Formula	Case	Method	Remark	Initial-state Ru 3d binding-energy shift caused by the defect (one atom 3.2 Å from the defect's centre) [eV]	Initial-state Si 2p binding-energy shift caused by the defect (one atom 3.2 Å from the defect's centre) [eV]	Initial-state Si 2p binding-energy shift caused by the defect (one atom 3.3 Å from the defect's centre) [eV]	Initial-state O 1s binding-energy shift caused by the defect (one atom 3.5 Å from the defect's centre) [eV]	Initial-state O 1s binding-energy shift caused by the defect (one atom 3.9 Å from the defect's centre) [eV]	Initial-state Ru 3d binding-energy shift caused by the defect (one atom 4.0 Å from the defect's centre) [eV]
amorphous SiO$_{2}$ film with Ru(0001) top and bottom electrodes and 1.1 × 10¹⁴ cm⁻² of extra oxygen	Ti on Si's site (2.6 Å into the amorphous SiO2 from the electrode's outer plane; nearest its centre are Ti at 0.0 Å, O at 1.8 Å and O at 1.8 Å) in a stack	PBEsol on r2SCAN geometries	atoms' shifts narrowly missed their lab check; one small model of the interface	-0.01	-0.38	-0.36	-0.15	-0.15	-0.01